BP (F-43m) with Ge on 3.12% of the B sites (1.3×10²¹ cm⁻³), periodic array of neutral dopants, at the undoped r2SCAN lattice, no spin-orbit coupling | HSE06 on r2SCAN geometries (remark: this method missed its lab check) | optical mass for the same number of electrons added to the frozen bands of the undoped host 0.410 m₀ | unscreened plasma energy of the undoped host in the rigid-band approximation at the same electron concentration 2.12 eV
aqueous scission of the Si-Si bond in SiH-Si by HF2⁻ together with NH4⁺ at the corner of a 10-atom silicon cage terminated with H, a cluster model of Si (111), 3 further explicit waters, etchant at 1 mol/L, its parts already together, associative path | ωB97M-V/SMD//B3LYP-D4 (remark: this method missed its lab check) | ΔG(separated reactants → reactant complex) at 25 °C 29.8 kJ mol⁻¹ | Gibbs free energy of the first transition state (Si-F bond formation and 2 H transfers) relative to the separated reactants at 25 °C 76.7 kJ mol⁻¹ | free energy of intermediate 1 (adduct) at 25 °C with respect to the separated reactants 68.6 kJ mol⁻¹ | Gibbs free energy change at 25 °C from the separated reactants to the second intermediate, with the bond broken and a new group bonded to the central atom 104.2 kJ mol⁻¹ | G_rel of the 3rd TS (2 H transfers, T = 25 °C, separated reactants as reference) 112.6 kJ mol⁻¹ | free energy of the product complex with respect to the isolated reactants at 25 °C -41.6 kJ mol⁻¹
unsupported GaN(110) film (NaCl structure, Fm-3m, 10 cation layers), 2×2 cell, with 5 H2O taken up on each face per 50 Å² cell | r2SCAN+rVV10 (remark: not checked against measurements) | average bond length in cation layer 1 from the surface (averaged over both surfaces) 1.968 Å | average bond length in cation layer 2 from the surface (averaged over both surfaces) 2.022 Å | average bond length in cation layer 3 from the surface (averaged over both surfaces) 2.090 Å | average bond length in cation layer 4 from the surface (averaged over both surfaces) 2.100 Å | average bond length in cation layer 5 from the surface (averaged over both surfaces) 2.107 Å
SiHCl3* → SiHCl2* + Cl*, Co/Si-terminated CoSi(100), 1.3 iPr-amd nm⁻² precoverage, 1.56 nm² cell, iPr-amd: N,N'-diisopropylacetamidinate | optB88-vdW//rev-vdW-DF2 (remark: the same calculation in rev-vdW-DF2 missed its lab check on clean surfaces' barriers; any barrier to entering the layer is left out; the saddle is mainly another motion than the bond's breaking) | transition-state energy relative to the gas-phase reactant -0.45 eV
monoclinic HfO2 (P21/c, No. 14), V(Hf)–S(O) complex, charge -1, spin 1/2, on the O site with 3 Hf at a mean 2.08 Å, about C1 symmetry, nucleus: S with 1 O at 1.61 Å and 2 Hf at 2.77 to 3.30 Å, part of the defect and with the most spin | HSE06 (remark: this charge is never the stable one; the isotropic part lacks core polarization) | isotropic ³³S hyperfine constant 36.8 MHz | b(³³S) [A∥ = a + 2b] 72.5 MHz
bare hexagonal La2O3(0001), ordered monolayer of the alcohol C8H18O (R-OH → RO* + H*, R = octyl, H* on a surface anion), 2.99 molecules per nm², 2 per cell | optB88-vdW on rev-vdW-DF2 geometries (remark: this kind of calculation missed its lab check; such changes were mostly too negative; includes a rearrangement of the surface) | work function change upon coating (vacuum level shift, no band bending) -1.12 eV
Al3Sc (Pm-3m, No. 221), L12 structure, in tension along [221], other stresses relaxed | r2SCAN (remark: this method missed its lab check) | ideal tensile strength σ_ideal at the first Cauchy stress maximum 12.6 GPa | ideal strength normalized by Young's modulus 0.064
gas-phase ligand exchange between Ti(N(CH3)2)4 and SiH2Cl2 yielding Ti(N(CH3)2)3(SiHCl2) and HN(CH3)2 | r2SCAN-D4//ωB97X-D3(BJ) (remark: not checked against measurements) | ΔH_rxn at 298 K 58.7 kJ mol⁻¹